Simulation summary

the molybdenum vanadium sulfide Mo3VS8 [Pmm2] (ε_biax = -0.5% in the (010) plane) was studied in PBE+D3(BJ), where its longest V–X distance (X = first-shell neighbor) equals 2.349 Å and its strain component in the direction normal to (010) equals 0.168 %. the tantalum vanadium oxide TaV3O8 [Amm2] (ε_[010] = +0.5%, uniaxial) was studied in PBEsol, where its longest V–X distance (X = first-shell neighbor) equals 2.027 Å and its average lateral strain equals -0.215 %. Within PBE+D3(BJ), the vanadium tin selenide VSnSe4 [P2/m] (ε_[001] = +3.6%, uniaxial) is found to have a longest V–X distance (X = first-shell neighbor) of 2.515 Å and an average lateral strain of -1.309 %. the tantalum vanadium nitride TaVN2 [Imm2] (ε_[010] = -4.5%, uniaxial) was studied in PBE, where its longest V–X distance (X = first-shell neighbor) equals 2.190 Å and its average lateral strain equals 0.846 %. Within PBEsol, the zirconium titanium vanadium oxide ZrTiV2O8 [C222] (ε_[100] = -0.5%, uniaxial) is found to have a longest V–X distance (X = first-shell neighbor) of 1.933 Å and an average lateral strain of 0.216 %. Within PBE+D3(BJ), the chromium vanadium sulfide CrVS4 [P2/m] (ε_biax = -2% in the (001) plane) is found to have a longest V–X distance (X = first-shell neighbor) of 2.328 Å and a strain component in the direction normal to (001) of 1.893 %. Within PBEsol, the hafnium vanadium aluminum silicide Hf3VAlSi3 [Pm] (ε_[010] = +3.6%, uniaxial) is found to have a longest V–X distance (X = first-shell neighbor) of 2.756 Å and an average lateral strain of -1.105 %. the tantalum vanadium carbide Ta4VC5 [C2/m] (9 GPa) was studied in r2SCAN, where its longest V–X distance (X = first-shell neighbor) equals 2.176 Å and its ΔV/V0 equals -2.650 %.